Simulation summary

Q: What does PET-MAD-S 1.6+D3(BJ) (machine-learned potential) give for ReMo3TaS10 [#8]?
A: The formation energy per atom is -1.02 eV atom⁻¹.

Q: What does DFT-LDA give for Ti4SiC2As [#187] (remark: doubtful: it includes the strain energy of another functional's geometry)?
A: The formation energy per atom is -0.96 eV atom⁻¹.

Q: What does MS1 give for NbYN2 [#194] (remark: doubtful: it includes the strain energy of another functional's geometry)?
A: The formation energy per atom is -1.48 eV atom⁻¹.

Q: What does MACE-MPA-0 (machine-learned potential) give for La8N2P4BiSb [#38]?
A: The formation energy per atom is -1.42 eV atom⁻¹.

Task: estimate the r²SCAN+SOC result for W2MoSiC4 [P3m1].
Answer: formation energy per atom 0.34 eV atom⁻¹

Task: estimate the r²SCAN+rVV10 result for V3S2 [#139].
Answer: formation energy per atom -0.89 eV atom⁻¹

Q: What does r²SCAN+D3(BJ)-ATM give for ordered Mg0.5Cd0.25Zn0.25O [#121]?
A: The formation energy per atom is -2.13 eV atom⁻¹.

Task: estimate the BEEF-vdW result for MoW7N8 [Imm2] (remark: doubtful: it includes the strain energy of another functional's geometry).
Answer: formation energy per atom -0.12 eV atom⁻¹

Q: What does SevenNet-0 (machine-learned potential) give for ordered Sn0.5Si0.3Ge0.2 [#8]?
A: The formation energy per atom is 0.10 eV atom⁻¹.

Task: estimate the GGA-PBEsol result for TaSiGe [P3112].
Answer: formation energy per atom -0.43 eV atom⁻¹

Q: What does N12 give for Ni4MoTa5Ru6 [#42] (remark: doubtful: it includes the strain energy of another functional's geometry)?
A: The formation energy per atom is -0.03 eV atom⁻¹.

Q: What does r²SCAN+D4 give for CsI2Br [Pnma]?
A: The formation energy per atom is -1.29 eV atom⁻¹.

Task: estimate the SOGGA result for Bi2SiO5 [Cmc21] (remark: doubtful: it includes the strain energy of another functional's geometry).
Answer: formation energy per atom -1.90 eV atom⁻¹

Task: estimate the GGA-PBEsol result for Cs2CaI3Cl [Immm].
Answer: formation energy per atom -1.92 eV atom⁻¹

Q: What does PET-MAD-S 1.6 (machine-learned potential) give for Pb4SnSSe4 [I4/m]?
A: The formation energy per atom is -0.63 eV atom⁻¹.

Task: estimate the GGA-PBEsol result for La4AgZn2Al [R-3m].
Answer: formation energy per atom -0.27 eV atom⁻¹

Task: estimate the mBEEF result for Nb2HfN [#129] (remark: doubtful: it includes the strain energy of another functional's geometry).
Answer: formation energy per atom -0.85 eV atom⁻¹

Task: estimate the GGA-PBEsol result for Cu2GaBSe3S [Pm].
Answer: formation energy per atom -0.30 eV atom⁻¹

Q: What does GGA-PBEsol give for ordered NbW0.5Mo0.5C2 [#156]?
A: The formation energy per atom is -0.22 eV atom⁻¹.

Task: estimate the r²SCAN+rVV10 result for InCoTi2 [#12].
Answer: formation energy per atom -0.27 eV atom⁻¹

Task: estimate the optB88-vdW result for NbTiC2 [#123] (remark: doubtful: it includes the strain energy of another functional's geometry).
Answer: formation energy per atom -0.84 eV atom⁻¹

Q: What does r2SCAN meta-GGA give for VCu3STe3 [#160]?
A: The formation energy per atom is -0.41 eV atom⁻¹.

Task: estimate the PET-OMat-S (machine-learned potential) result for Al2Te3 [I41md].
Answer: formation energy per atom -0.44 eV atom⁻¹
Experiment gives Al2Te3 (phase not stated) a formation enthalpy of -76.2 kcal/mol (298 K, calorimetry).

Q: What does TM give for Ga2BaGe2 [#164] (remark: doubtful: it includes the strain energy of another functional's geometry)?
A: The formation energy per atom is -0.35 eV atom⁻¹.

Q: What does DFT-LDA give for SnO2 [Fd-3m]?
A: The formation energy per atom is -1.59 eV atom⁻¹.
Experimentally, SnO2 (rutile, P42/mnm) has a formation enthalpy of -138.8 kcal/mol.

Task: estimate the GGA-PBEsol result for TlOsO3 [#148].
Answer: formation energy per atom -0.92 eV atom⁻¹

Q: What does GGA-PBEsol give for Ga2Ni2Sr [#70]?
A: The formation energy per atom is -0.41 eV atom⁻¹.

Q: What does HSE06 hybrid DFT give for CuI2Br [#11] (remark: doubtful: it includes the strain energy of another functional's geometry)?
A: The formation energy per atom is -0.32 eV atom⁻¹.

Task: estimate the r²SCAN+SOC result for La2RhSn4 [Amm2] (remark: doubtful: it includes the strain energy of another functional's geometry).
Answer: formation energy per atom -0.79 eV atom⁻¹

Task: estimate the MACE-MPA-0 (machine-learned potential) result for Pt5Zn3V [#44].
Answer: formation energy per atom -0.43 eV atom⁻¹

Task: estimate the WC result for Mg5Rh6Cu [Immm] (remark: doubtful: it includes the strain energy of another functional's geometry).
Answer: formation energy per atom -0.31 eV atom⁻¹

Q: What does GGA-PBEsol give for In8N4P2SbAs [#8]?
A: The formation energy per atom is 0.14 eV atom⁻¹.